Calculated properties

r2SCAN+rVV10 predicts that NH4CN7 in P2_1, monoclinic has an average C vibrational frequency ωav of 942 cm^-1, an average H vibrational frequency ωav of 1731 cm^-1 and an average N vibrational frequency ωav of 678 cm^-1.

r2SCAN predicts that BaIr2P2 in I4/mmm, tetragonal has an average Ba vibrational frequency ωav of 78 cm^-1, an average Ir vibrational frequency ωav of 132 cm^-1 and an average P vibrational frequency ωav of 304 cm^-1.

r2SCAN gives Fe2C in Pnnm, orthorhombic an average Fe vibrational frequency ωav of 226 cm^-1 and an average C vibrational frequency ωav of 567 cm^-1.

r2SCAN+rVV10 predicts that β-HgS in F-43m has a DOS-weighted average phonon frequency ωav of 147 cm^-1, a ΘD from the first moment of the phonon DOS of 281 K, a largest gap in the phonon spectrum of 66 cm^-1, a zero-point vibrational energy of 27.3 meV/atom and a specific heat at constant volume at 298 K of 0.202 J g⁻¹ K⁻¹. As measured, HgS (phase not stated) has a Debye temperature of 152 K (calorimetric, extrapolated to 0 K).

r2SCAN gives Cd2OS in Cm an average Cd vibrational frequency ωav of 107 cm^-1, an average O vibrational frequency ωav of 380 cm^-1 and an average S vibrational frequency ωav of 246 cm^-1.

r2SCAN predicts that SrCaF4 in R-3m, rhombohedral has an average Sr vibrational frequency ωav of 157 cm^-1, an average Ca vibrational frequency ωav of 213 cm^-1 and an average F vibrational frequency ωav of 260 cm^-1.

r2SCAN predicts that Ba3WO6 in P-1, triclinic has an average Ba vibrational frequency ωav of 101 cm^-1, an average W vibrational frequency ωav of 181 cm^-1 and an average O vibrational frequency ωav of 372 cm^-1.

r2SCAN predicts that L12 Ni3Ge in Pm-3m has an average Ni vibrational frequency ωav of 200 cm^-1 and an average Ge vibrational frequency ωav of 174 cm^-1.

r2SCAN+rVV10 gives SrSn4Se8 in R-3m an average Sr vibrational frequency ωav of 101 cm^-1, an average Sn vibrational frequency ωav of 114 cm^-1 and an average Se vibrational frequency ωav of 122 cm^-1.

r2SCAN predicts that cervantite (SbO2) has an average Sb vibrational frequency ωav of 197 cm^-1 and an average O vibrational frequency ωav of 444 cm^-1.

r2SCAN gives CsCl-type ScRu an average Sc vibrational frequency ωav of 212 cm^-1 and an average Ru vibrational frequency ωav of 138 cm^-1.

r2SCAN+rVV10 gives RbTbZnTe3 in Cmcm, orthorhombic an average Rb vibrational frequency ωav of 68 cm^-1, an average Tb vibrational frequency ωav of 93 cm^-1, an average Zn vibrational frequency ωav of 127 cm^-1 and an average Te vibrational frequency ωav of 100 cm^-1.